HfSn3S7Se in R3m by ωB97X => calculated minimum direct energy gap 5.912 eV
TiNbMo5 intermetallic in Fmm2, [010] axis strained uniaxially by +1% by MACE-MPA-0 (machine-learned potential) => atomic volume 16.2 Å^3/atom
SrPtAl2 in P21/m by r2SCAN => calculated bandgap 0.00 eV
nickel iron oxide NiFe3O6 in Cmmm, [001] axis strained uniaxially by -4.5% by PBEsol => net magnetization 0.27 μB/atom
cobalt nickel tungsten phosphide CoNiW2P4 in P-3m1, external pressure of 4.5 GPa by LDA => density of states within about 0.2 eV of the Fermi energy 0.301 states/eV per atom
MgAg2Zn6 intermetallic in C2/m by HSE06 => calculated bandgap 0.00 eV
copper fluoride CuF3 in C2/m by rSCAN => net magnetization 0.50 μB/atom
stannite Cu2CdGeSe4 in I-42m, -2.4% uniaxial strain along [110] by r2SCAN => strain-induced change in total energy 3.159 meV per atom, σ_uniaxial (tensile > 0) -1.757 GPa
lead zirconium oxide PbZrO3 in R-3c by WC => me* 0.39 mₑ
cesium lithium indium chloride Cs2LiInCl6 in Fm-3m by DD-RSH-CAM => calculated minimum direct energy gap 5.964 eV
magnesium gold aluminum telluride Mg2AuAlTe4 in I-42m by LDA => calculated bandgap 1.05 eV
Ti2Fe2Rh2GaAl in P-4m2 by PBEsol => bulk modulus B0 217 GPa
Mg6SnSiO2 in P4/mmm by SevenNet-l3i5 (machine-learned potential) => formation energy -1.03 eV atom⁻¹
C10H6S2 in P-1, external pressure of 1 GPa by HSE06+D3 => calculated bandgap 3.20 eV
vanadium boride VB4 in Immm, at the lattice parameters of NbB4 by HSE06 => calculated bandgap 0.00 eV
BaAgZn2 intermetallic in R-3m by vdW-DF-C09 => formation energy -0.16 eV atom⁻¹
Ga5N2PSb2 in R3m by PET-MAD-S 1.6 (machine-learned potential) => Voigt–Reuss–Hill shear modulus 25.48 GPa, Hill Young's modulus EH 68.50 GPa, stiffness matrix element C11 92.56 GPa, stiffness matrix element C12 58.80 GPa, stiffness matrix element C13 53.22 GPa, stiffness matrix element C33 158.0 GPa
AgCu6 in R-3m by MACE-MPA-0 (machine-learned potential) => stiffness matrix element C11 189.5 GPa, stiffness matrix element C12 91.09 GPa, stiffness matrix element C13 74.27 GPa, stiffness matrix element C33 198.0 GPa, stiffness matrix element C44 19.80 GPa
Sn2Ge2Si3 in R3m, +0.8% (0001) biaxial strain by GFN1-xTB (tight binding) => atomic volume 25.8 Å^3/atom
Cd5Be3S7Te in Cm by PBEsol => threshold energy for strong absorption (10 per micrometer) 2.925 eV, power reflection coefficient at 589 nm 23.99 %, refractive index at 589 nm 2.915, optical extinction coefficient at a wavelength of 589 nm 0.110, refractive index at 193 nm 2.326, optical extinction coefficient at a wavelength of 193 nm 2.121
platinum sulfide Pt3S4 in C2/m by SCAN+rVV10 => atomic volume 16.9 Å^3/atom
PtPd2Tl in P4/mmm, -0.8% biaxial strain in the (001) plane by r2SCAN => density of states within about 0.2 eV of the Fermi energy 0.855 states/eV per atom, mean Fermi velocity ⟨vF⟩ 3.494 10⁵ m/s, strain-induced change in total energy 0.944 meV per atom, average of the two in-plane principal stresses (tension taken as positive) -0.961 GPa
Ag3Sn5 intermetallic in Cm by r2SCAN => mass per unit volume 7.910 g/cm³, nearest-neighbor distance averaged over all atoms 2.897 angstrom, lattice parameter along the a axis 17.99 angstrom, b-axis length 3.287 angstrom, cell parameter along the c axis 6.515 angstrom, angle between the a and c axes of the conventional cell 91.20 degrees
Ta3W intermetallic in Immm, [100], [010] shear strain component = +5.4% by HSE06 => calculated bandgap 0.00 eV
Hg2Ge2PAs3 in C2 by r2SCAN+D3(BJ) (remark: doubtful: it includes the strain energy of another functional's geometry) => formation energy 0.02 eV atom⁻¹
Sc2NiGa intermetallic in P4/mmm by MS-B86bl => density of states within about 0.2 eV of the Fermi energy 0.576 states/eV per atom, mean Fermi velocity ⟨vF⟩ 4.082 10⁵ m/s
LaMn2GeSi in I4mm, non-spin-polarized by mBEEF => calculated bandgap 0.00 eV
CdZrSi2O7 in C2, -4.5% uniaxial strain along [100], other dimensions held by r2SCAN => orientationally averaged effective hole mass (harmonic average) 2.280 mₑ, strain-induced change in total energy 23.69 meV per atom, σ_uniaxial (tensile > 0) -13.75 GPa
Mg3Y2CuAu intermetallic in C2, C2-type ordering by PBEsol => formation energy -0.33 eV atom⁻¹
Pb7Se6Te in C2/m by mTASK (remark: doubtful) => me* 0.19 mₑ
TaRhCoPt in Pmmm by r2SCAN-L (remark: doubtful: it includes the strain energy of another functional's geometry) => formation energy -0.49 eV atom⁻¹
CrCo2Ge Heusler alloy, -4.5% (110) biaxial strain by PBEsol => net magnetization 1.00 μB/atom